{"compound": "Al2 As1 B2 Sb3", "space_group": "R3m, No. 160", "method": "PBE", "lowest optical phonon at the zone centre (negative if imaginary) [cm⁻¹]": 41.54}
{"compound": "Pb1 Se2 Ta1", "space_group": "P-6m2, No. 187", "method": "PBE", "lowest optical phonon at the zone centre (negative if imaginary) [cm⁻¹]": 20.50}
{"compound": "Cu7 In1 O4", "space_group": "C2/m, No. 12", "system": "uniaxial strain ∥ [001]: -1%", "method": "PBE", "lattice constant a [Å]": 6.447, "lattice constant b [Å]": 6.079, "lattice constant c [Å]": 9.126, "density [g/cm³]": 5.864, "mean distance to the nearest neighbour [Å]": 1.908, "shortest distance from In to its first shell of neighbours [Å]": 2.532}
{"compound": "HfSn3Se6S2", "system": "sheet, -1.5% biaxial strain in its plane", "method": "r2SCAN", "ionization potential [eV]": 6.3}
{"compound": "Ag1 Cl2 Rb1", "space_group": "P-3m1, No. 164", "method": "PET-OMat-S (machine-learned potential)", "formation energy [eV/atom]": -1.3}
{"compound": "Ge1 Ni4 Si3 Ti4", "space_group": "Pm, No. 6", "system": "+2.25% shear, axes [010] and [001]", "method": "MACE-MPA-0 (machine-learned potential)", "energy relative to the unstrained cell [meV/atom]": 2.154, "shear stress [GPa]": 2.274}
{"compound": "F6 K1 Mo1 Tl2", "space_group": "Fm-3m, No. 225", "method": "LDA", "magnetic moment [μB/atom]": 0.3}
{"compound": "Co2 Ge1 Si1", "space_group": "P21, No. 4", "system": "(001) in-plane biaxial strain of -0.5%", "method": "PBEsol", "longest distance from Si to its first shell of neighbours [Å]": 2.813, "strain normal to the (001) plane [%]": 0.473}
{"compound": "C1 Ge1 Se1 Sn1", "space_group": "R3m, No. 160", "system": "pressurized to 2 GPa", "method": "PBE", "density of states within about 0.2 eV of the Fermi level [states/eV per atom]": 0.382, "mean Fermi velocity [10⁵ m/s]": 7.472}
{"compound": "Mo1 Nb1 S2 Se2", "space_group": "P3m1, No. 156", "system": "(0001) in-plane biaxial strain of +0.8%", "method": "PBE+D3(BJ)", "density of states within about 0.2 eV of the Fermi level [states/eV per atom]": 0.477, "energy relative to the unstrained cell [meV/atom]": 1.489, "mean in-plane stress, positive in tension [GPa]": 1.774}
{"compound": "Ga3Te2S", "space_group": "P3m1", "system": "P3m1 order with 33% unlike pairs", "method": "PBEsol", "volume [Å³/atom]": 22}
{"compound": "B1 N1", "space_group": "Fmm2, No. 42", "system": "(010) plane strained biaxially by +1.5%, remaining dimensions unchanged", "method": "PBE", "calculated band gap [eV]": 3.3, "measured": "unstrained B1 N1 (phase not stated): band gap = 5.9 eV (298 K)"}